Simulation summary

[r2SCAN] Ho/AlAs(001): interfacial energy = -2.11 J m⁻²
[r2SCAN] TiSi/Si(111), with Al segregation: interfacial energy = 1.28 J m⁻²
[r2SCAN] Zr6FeAl2/Ge(111): interfacial energy = -0.41 J m⁻²
[r2SCAN] Nb3Te/AlN(000-1): interfacial energy = 2.23 J m⁻²
[r2SCAN] Pd5B2/GaN(000-1): interfacial energy = 1.06 J m⁻²
[r2SCAN] Ti5Si3/4H-SiC(000-1): interfacial energy = 2.22 J m⁻²
[r2SCAN] Mo2S3/AlN(10-10): interfacial energy = 1.82 J m⁻²
[r2SCAN] VPt/GaP(100): interfacial energy = 0.82 J m⁻²
[r2SCAN] Nb3Os/ZnO(10-10): interfacial energy = 0.23 J m⁻²
[r2SCAN] CaGe2 on AlN(000-1): interfacial energy = 1.40 J m⁻²
[r2SCAN] PdCoO2/CdSe(000-1): interfacial energy = -1.13 J m⁻²
[r2SCAN] RhAs/AlN(10-10): interfacial energy = 2.22 J m⁻²
[r2SCAN] Zr3Si2 on Si(001), with segregated Er: interfacial energy = 0.46 J m⁻²
[r2SCAN] AuCu3/AlN(0001): interfacial energy = 1.94 J m⁻²
[r2SCAN] V3Si/H-terminated diamond(111): interfacial energy = 1.43 J m⁻²
[r2SCAN] BaGe6/ZnO(0001): interfacial energy = -0.04 J m⁻²